Calculated properties

| Compound | Space group | Case | Theory | Remark | Result |
|---|---|---|---|---|---|
| La3Rh2Ag2Ge4 | Immm | platinum substituting for silver (Pt_Ag), 1 of 6 replaced | r²SCAN | - | density of states within about 0.4 eV of the Fermi level 0.585 states/eV per atom |
| molybdenum monoboride | C2/c | ruthenium substituting for molybdenum (Ru_Mo), 1 of 14 replaced | GGA-PBEsol | - | density of states within about 0.4 eV of the Fermi level 0.447 states/eV per atom |
| Nb3Zn | Pm-3n | mercury substituting for zinc (Hg_Zn), 1 of 8 replaced | SOGGA | - | density of states within about 0.4 eV of the Fermi level 1.210 states/eV per atom |
| Ta5MoIr6 | Cm | middle pair | r2SCAN+SOC | - | density of states within about 0.4 eV of the Fermi level 0.689 states/eV per atom |
| NbTi2TeSe5 | Cm | - | rVV10 | - | density of states within about 0.4 eV of the Fermi level 0.541 states/eV per atom; energy of mixing from NbTi2Te6 and NbTi2Se6 in the C2/m structure 2.339 meV/atom |
| BaMgZn2Al2 | P-3m1 | neutral aluminum vacancy (V_Al), supercell size: 24 atoms | GGA-PBEsol | - | density of states within about 0.4 eV of the Fermi level 0.486 states/eV per atom |
| V3WMo4 | P4/mmm | neutral tungsten vacancy (Vac_W), supercell size: 32 atoms | r²SCAN | - | density of states within about 0.4 eV of the Fermi level 0.746 states/eV per atom |
| Ti5TaN6 | C2/m | - | GGA-PBEsol | - | density of states within about 0.4 eV of the Fermi level 0.431 states/eV per atom |
| Hf2TlC MAX phase | - | - | r²SCAN | - | density of states within about 0.4 eV of the Fermi level 0.252 states/eV per atom |
| Sn4Sb3Te | Cmmm | - | r2SCAN+SOC | - | density of states within about 0.4 eV of the Fermi level 0.458 states/eV per atom |
| YTaAl | P4/nmm | - | r²SCAN | - | density of states within about 0.4 eV of the Fermi level 0.768 states/eV per atom |
| BaCu2Si | R-3m | nickel substituting for copper (Ni_Cu), 1 of 16 replaced | HISS | - | density of states within about 0.4 eV of the Fermi level 0.292 states/eV per atom |
| tau-MnAl | P4/mmm | Ir substituting for Mn, 1 in 16 | HSE06 | - | density of states within about 0.4 eV of the Fermi level 0.355 states/eV per atom; spin polarisation near the Fermi level -41.65 %; net spin moment of the cell 54.59 μB; largest spin moment on one atom 4.026 μB |
| Hf4AuS8 | I-4m2 | neutral gold on the hafnium site (Au_Hf), supercell size: 26 atoms | HSE06 | - | density of states within about 0.4 eV of the Fermi level 0.089 states/eV per atom |
| BaSi2 | C2/m | Ge substituting for Si (site 2 of 2), 1 in 16 | HISS | doubtful: the average over energy may be far from the value at the Fermi level itself, and can even change the other way | density of states within about 0.4 eV of the Fermi level 0.277 states/eV per atom |
| ordered CaAuP0.5Sb0.5 | P3m1 | - | GGA-PBEsol | doubtful | density of states within about 0.4 eV of the Fermi level 0.259 states/eV per atom |